Computed values

LDA run on HfRhAs in Pnma, Ga atom occupying an As lattice site (Ga_{As}), sublattice concentration 1/8 (remark: doubtful: it includes the strain energy of another functional's geometry) finished: substitution energy = 0.78 eV
PET-OMat-S (machine-learned potential) run on Ti₃MoCu₂ in P4/mmm finished: Voigt–Reuss–Hill shear modulus = 38.42 GPa, Hill-averaged Young's modulus = 105.1 GPa, c11 = 182.6 GPa, c12 = 122.5 GPa, c13 = 107.2 GPa, c33 = 159.1 GPa
MS-PBEl run on BaZn₅ in Cmcm, Au atom occupying a Zn lattice site (Au_{Zn}) (site 2 of 3), sublattice concentration 1/20 (remark: doubtful: it includes the strain energy of another functional's geometry) finished: substitution energy = -0.62 eV
PBEsol run on Pd₈AuSn₂ in Immm, neutral Pd vacancy defect (v_{Pd}) (next to 1 Au, 8 Pd and 3 Sn), vs. pure elements, 33 atoms/cell finished: formation enthalpy = 1.08 eV
BEEF-vdW run on In₅GaN₆ in R3, P atom occupying a N lattice site (P_{N}) (site 4 of 4), sublattice concentration 1/12 finished: substitution energy = 0.35 eV
M06-SX run on Cs₂Rb₂RhO₄ in Cm finished: strong optical absorption onset E_onset at 10 μm⁻¹ = 3.646 eV, reflectance (589 nm) = 11.00 %, real refractive index (589 nm) = 1.992, extinction coefficient κ (λ = 589 nm) = 0.000, real refractive index (193 nm) = 1.970, extinction coefficient κ (λ = 193 nm) = 0.267
r2SCAN+D3(BJ)-ATM run on CaGaBSnO₆ in R3 (remark: doubtful: it includes the strain energy of another functional's geometry) finished: energy of mixing ΔE_mix (reference states: CaB₂SnO₆ and CaGa₂SnO₆, both in space group R3̄) = 128.3 meV/atom
mBEEF run on ordered Si₀.₅Sn₀.₅ in Fmmm, neutral interstitial Li (Liᵢ), Si-rich case, periodic cell with 48 atoms (remark: doubtful: it includes the strain energy of another functional's geometry) finished: formation enthalpy = -0.15 eV
HSE06 run on LaRuPd₂Al₄ in R3̄m, neutral interstitial N (Nᵢ), vs. pure elements, 32 atoms/cell (remark: doubtful: it includes the strain energy of another functional's geometry) finished: formation enthalpy = -1.24 eV
HSE06 run on B₂₄C₅As in P1, closely spaced impurity pair (remark: doubtful: it includes the strain energy of another functional's geometry) finished: pairwise interaction energy ΔE_int (positive = repulsive) = 0.211 eV
PBEsol run on Ti2AlC MAX phase in P63/mmc, Si substituting for Ti, 1 in 16 finished: mean density of states in a window of roughly ±0.4 eV centred on EF = 0.399 states/eV per atom
r2SCAN run on epsilon-FeSi-type nickel monosilicide, (001)-oriented surface, 6.7-Å-thick slab finished: mean distance to the closest neighbouring atom = 2.299 Å, slab thickness d between the centres of the outermost atoms = 5.294 Å, shortest interatomic distance = 2.268 Å